{"formula": "InGa3Al4As8", "sg": "#8", "case": "substitutional Se on the As site (SeAs) (site 5 of 8), 1-in-24 replacement", "xc": "r²SCAN+D3(BJ)+SOC", "remark": "doubtful", "calculated largest eigenvalue gap in the neighborhood of the Fermi level [eV]": 0.897}